DFT results

## otherwise H-covered Si(110), reaction AsH2C(CH3)3(g) → AsHC(CH3)3* + H* (dissociative adsorption) at two bonded surface atoms (bare Si and bare Si), 1.25 nm² cell
rev-vdW-DF2//r2SCAN+rVV10 results
remark: r2SCAN+rVV10 missed its lab check on barriers
Ea from the adsorbed state: 0.49 eV
transition state energy with respect to the isolated reactants: -0.58 eV
activation energy of the reverse reaction: 1.53 eV

## α-cristobalite SiO2(101) with 4.9 Q3 silanols (single Si-OH) per nm², reaction O-AlMe(OiPr)* → O-AlMe(OH)* + MeCH=CH2 (alkene elimination; following O-H* + AlMe2(OiPr) → O-AlMe(OiPr)* + CH4; the grafted Al is bonded to one O and one OH of the surface), 1.63 nm² supercell
r2SCAN+rVV10 results
remark: not checked against measurements
Ea: 1.99 eV
barrier for the back reaction of the adsorbed products: 1.03 eV

## otherwise H-saturated Si(001)(2×1), reaction CH3* + H* → CH4(g) (recombinative desorption) at neighbouring atoms of two dimers in one row (Ge-CH3 and Ge-H), 2.36 nm² supercell
rev-vdW-DF2//r2SCAN+rVV10 results
remark: r2SCAN+rVV10 missed its lab check on barriers; a state with two lone dangling bonds may have a lower, spin-polarized form
reaction barrier referenced to the starting point of the path: 2.28 eV
barrier for the back reaction of the adsorbed products: 1.19 eV